bare TiN(100) surface, reaction pyrrole → NC4H4* + H* (by N-H scission, with the H going to the surface's N), 1.16 nm² cell, gas at 10 Pa by transition-state theory on rev-vdW-DF2//r2SCAN+rVV10 (remark: this method missed its lab check on sticking probabilities) -> Arrhenius activation energy of the reaction from the adsorbed state at 250 °C 0.45 eV, log10 of the forward rate constant from the adsorbed state (s⁻¹) at 250 °C 8.2, log10(k_−1/s⁻¹) for the reverse step at 250 °C 11.4, log10 of the gross forward rate per site in s⁻¹ at 250 °C, not corrected for the reverse reaction 2.0
gas-phase EI fragmentation WO(NH2) + e⁻ → [W(NH2)]⁺ + O + 2e⁻ by r2SCAN-D4//ωB97X-D3(BJ) (remark: not checked against measurements) -> minimum energy thermochemically required for the reaction at 0 K 14.35 eV
gaseous SiF2(OtBu), name: (tert-butoxo)difluorosilicon by ωB97M-V//ωB97X-D3(BJ) (remark: not checked against measurements) -> vertical ionisation energy (VIE) 8.85 eV, adiabatic ionisation potential (AIP) 7.32 eV, vertical electron affinity 1.14 eV, AEA 2.11 eV, anion vertical electron detachment energy (VEDE) 2.97 eV
a-InGaZnO (In:Ga:Zn = 1:3:6), O atom (bonded to 3 Ga and 1 Zn; 2.97 Å from the defect) at an O vacancy (charge 0; the missing O was bonded to 1 Ga and 3 Zn; nearest metals Ga at 1.6 Å, Zn at 1.6 Å, Zn at 1.9 Å, Zn at 2.5 Å and Zn at 3.3 Å) by r²SCAN (remark: such values missed their lab check; a learned potential made the glass) -> ¹⁷O quadrupole coupling constant (C_Q) -2.29 MHz, quadrupole asymmetry parameter η 0.81
2×1-reconstructed Si(100) slab with both atoms of every dimer singly H-terminated, surface Si atom (bonded to H and 2 Si, and to Si of the adsorbate; 0.1 Å above the adsorbate-free surface's top heavy atom; one of 2 alike) beside reacted SiH2 (inserted into a surface Si-Si bond), coverage 0.85 per nm² by HSE06 ΔSCF on r2SCAN+rVV10 geometries (remark: its lab check passed, but had no case like this; other products may be lower) -> Si 2p3/2 XPS binding energy referred to the vacuum level of the surface before adsorption and calibrated to a single measured peak 104.17 eV, XPS chemical shift of Si 2p3/2 from the substrate component 0.26 eV
SiC in P63mc, substitutional Cu on the Si site at the Si-core 30° Shockley partial in the basal plane, 4H polytype, Burgers vector 1/3⟨1-100⟩, line along ⟨11-20⟩, glide plane (0001), core structure: glide set, with its core atoms paired along the line, one defect per 12.3 Å of line by r²SCAN (remark: not checked against measurements) -> charge transition level ε(+1/0) at the dislocation core, relative to the bulk VBM 0.53 eV, charge transition level ε(0/-1) at the dislocation core, relative to the bulk VBM 1.36 eV, charge transition level ε(+1/0) in the bulk, relative to the VBM 0.02 eV, charge transition level ε(0/-1) in the bulk, relative to the VBM 0.97 eV, charge transition level ε(-1/-2) in the bulk, relative to the VBM 1.63 eV, charge transition level ε(-2/-3) in the bulk, relative to the VBM 2.35 eV
Al3Ti-on-Al3Ti(110) thermal ALD (Al-terminated starting surface, TiI4 pulse, then AlCl3 pulse, then H2 pulse), doses: 10 Pa for 2 s then 100 Pa for 10 s then 100 Pa for 10 s, with 5 s purges by a mean-field microkinetic model on RPBE//rev-vdW-DF2 (worse than guessing on published processes) (remark: this model missed its lab check; saturation is unsure, as dense layers rebuild the surface; etching; that may be false, as this functional puts deposition too far uphill; the amount may depend on the film's assumed reach) -> net Al growth per cycle at 200 °C -4.8 atoms/nm², net Ti growth per cycle at 200 °C -1.6 atoms/nm², net Al growth per cycle at 300 °C -11 atoms/nm², net Ti growth per cycle at 300 °C -3.8 atoms/nm², net Al growth per cycle at 400 °C -11 atoms/nm², net Ti growth per cycle at 400 °C -3.8 atoms/nm²
Zn impurity at the hcp Ru (10-13)[1-210] symmetric tilt GB, substituting for Ru, 4.5 solute atoms per nm² by LAK + Landauer transport (remark: the same calculation in r2SCAN missed its lab check on pure metals' clean boundaries; may not be converged) -> solute-induced increase in specific grain boundary resistance 0.247 fΩ m², resistance-area product 0.566 fΩ m², mean reflection coefficient for electrons 50.0 %, area-normalised Landauer conductance, G/A 0.8840 ×10¹⁵ S/m²
gaseous Ir(SiH3)(CO)4 by ωB97X-D3(BJ) -> dipole moment μ 1.43 D
a free-standing (010) film of 6 cation layers cut from antipolar orthorhombic (Pbca) HfO2, indexed on a 10.0 × 5.2 × 5.0 Å cell, at +1.5% biaxial strain, bare by LDA on r2SCAN+rVV10 geometries (remark: not checked against measurements) -> specific surface energy (mean of both faces, relative to the equally strained crystal) 1.89 J/m2, E_rel (ref. bulk m-phase, P21/c, at zero strain) 576.5 meV per cation, total energy of the uncleaved crystal at matching strain relative to that of undeformed monoclinic bulk (space group P21/c) 67.7 meV per cation, vacuum-level difference ΔE_vac between the two sides (absolute value) 0.00 eV
reaction Al(CH3CH(CH2)CH3)2(CH2CHCH2)* → Al(CH3CH(CH2)CH3)(CH2CHCH2)* + CH3CH(CH2)CH3* on Al/Co-terminated CoAl(110) by r2SCAN+rVV10//rev-vdW-DF2 (remark: this method puts whole depositions too far uphill; a bond is so stretched that an adsorbate may be little more than its pieces; the program warned about an electronic state; the slab's lower magnetic state isn't used) -> ΔE_rxn (species adsorbed separately) -0.50 eV
a-InGaZnO (In:Ga:Zn = 2:1:1), In atom (bonded to 5 O; 3.50 Å from the defect) at an O vacancy (charge +2; the missing O was bonded to 2 In, 1 Ga and 1 Zn; nearest metals In at 2.1 Å, Zn at 2.4 Å, Ga at 2.4 Å, In at 2.7 Å and In at 3.5 Å) by HSE06 on r2SCAN geometries (remark: such values missed their lab check, which had only other elements; a learned potential made the glass; the structure isn't a minimum in HSE06) -> ¹¹⁵In nuclear quadrupole coupling constant (C_Q) -334 MHz
reaction Si3H8* + I* → SiH3SiH2SiH2* + HI* on Si-terminated ZrSi2(021) (axes c < a < b) by RPBE//rev-vdW-DF2 (remark: a pose with a barely broken bond is lower; the barrier may be too low, as DFT didn't follow the whole path) -> activation energy relative to the separately adsorbed reactants 1.58 eV
Si dangling bond (Si₂Ge back-bonds) near the interface of SiO2 with Si0.5Ge0.5(001) strained to the Si lattice, 0.8 Å into the Si0.5Ge0.5 from interface 2, total charge 0, reaction: Si• + HF → Si-F + H by r2SCAN+rVV10 + transition-state theory with a kT/h prefactor (remark: one path at one site in one model; the released atom ends up bonded, not free; not checked against measurements) -> log10 of the zero-point-energy-corrected forward reaction frequency in Hz (s⁻¹) at 125 °C -0.3, log10 of the zero-point-energy-corrected forward reaction frequency in Hz (s⁻¹) at 400 °C 5.3, log10 of the backward rate constant in s⁻¹, including ZPE correction, at 125 °C -12.2, log10 of the backward rate constant in s⁻¹, including ZPE correction, at 400 °C -1.7
cubic AlSb, magnesium interstitial defect (Mg_i) by r2SCAN+rVV10 with HSE06 band edges (remark: a lower state may be missing; the guest may have taken a host atom's site; a further charge may be stable) -> lowest stable net charge 0.00 e
bare W(110) surface, reaction EtOH → OEt* + H* (by O-H scission; EtOH = ethanol), 1.13 nm² cell, gas at 10 Pa by transition-state theory on optB88-vdW//r2SCAN+rVV10 (remark: r2SCAN+rVV10 missed its lab check on sticking probabilities) -> Arrhenius activation energy of the reaction from the adsorbed state at 250 °C 0.21 eV, log10 of the forward rate constant from the adsorbed state (s⁻¹) at 250 °C 10.5, log10(k_−1/s⁻¹) for the reverse step at 250 °C -3.5, log10 of the reaction probability per impingement at T = 250 °C 0.0
isolated system of one neutral selenium atom and one neutral rhodium atom, lowest electronic state found, relative to the separate atoms by scalar-relativistic r2SCAN (remark: not checked against measurements) -> interaction energy at a separation of 1.3 Å 38.43 eV, interaction energy at a separation of 1.4 Å 22.55 eV, interaction energy at a separation of 1.5 Å 12.40 eV, interaction energy at a separation of 1.6 Å 6.000 eV, interaction energy at a separation of 1.8 Å -0.627 eV, interaction energy at a separation of 2 Å -2.952 eV
a-InGaZnO (In:Ga:Zn = 1:1:4), O atom (bonded to 1 In and 3 Zn; 3.61 Å from the defect) at interstitial H (charge +1; as a hydroxyl; nearest metals Zn at 2.3 Å, Zn at 2.4 Å, Zn at 2.5 Å, Zn at 2.6 Å and In at 2.7 Å) by LAK on r2SCAN geometries (remark: such values missed their lab check; a learned potential made the glass) -> ¹⁷O quadrupole coupling constant (C_Q) -1.81 MHz
InGaZnO4 (amorphous), H atom (of a hydroxyl; nearest O at 1.001 and 1.67 Å; its O has In at 2.09 Å (which has 5 O), Zn at 2.09 Å (4 O), In at 2.27 Å (6 O)) at interstitial H (charge +1; as a hydroxyl; nearest metals In at 2.4 Å, In at 2.7 Å, Zn at 2.8 Å, Ga at 2.8 Å and In at 2.9 Å) by HSE06 on r2SCAN geometries (remark: such values missed their lab check, which had only other elements; a learned potential made the glass) -> ²H quadrupole coupling constant C_Q 0.194 MHz, quadrupole asymmetry parameter η 0.07
hexagonal La2O3 in P-3m1, manganese replacing lanthanum (Mn_La), net spin 3 μB at charge +1 and 4 μB at charge 0, in a metastable form at charge +1 by r²SCAN (remark: one charge is never the lowest (negative U); may be a broken-symmetry spin state; such values missed their lab check) -> reorganisation energy λ for q = 0, starting at the q = +1 equilibrium geometry 1.74 eV
reaction 4 MoOCl3(g) + 4 CO(g) → Mo(s) + 3 MoCl4(g) + 4 CO2(g) by r2SCAN+rVV10//rev-vdW-DF2 (remark: this method missed its lab check, putting depositions too far uphill) -> ΔE_elec of reaction -3.59 eV, ΔG at 200 °C with each gas at 1 bar -1.85 eV, ΔG at 300 °C with each gas at 1 bar -1.54 eV, ΔG at 400 °C with each gas at 1 bar -1.23 eV
SnF4(001) slab, reaction Sn* + 4 F* + Al(CH3)3(g) → Sn vacancy + SnF3(CH3)(g) + AlF(CH3)2(g) at a top Sn atom (originally bonded to 6 F), 1.65 nm² cell by RPBE//r2SCAN+rVV10 (remark: r2SCAN+rVV10 missed its lab check on which materials etch) -> net reaction energy per atom removed -0.33 eV
pristine CoSi2(111) terminated by a complete Si–Co–Si triple layer, Al atom (bonded to 2 C and Cl, and to Co of the surface) of intact adsorbed AlMe2Cl, coverage 0.91 per nm² by r2SCAN ΔSCF on r2SCAN+rVV10 geometries (remark: its lab check passed, but had no case like this; its calibration, in a metal, may not carry over; at best metastable, as a reacted form is lower) -> Al 2p3/2 XPS peak position on a Fermi-referenced binding-energy scale calibrated with one measured line 72.47 eV
gas-phase reaction between IrF6 and CH3 yielding IrF5 and CH3F by abstraction by r2SCAN-D4//ωB97X-D3(BJ) (remark: the same calculation in ωB97M-V missed its lab check on transition metals' reaction enthalpies; a ground state's spin is unsure; strong spin-orbit coupling is left out) -> reaction enthalpy ΔH_r (298 K) -56.1 kJ/mol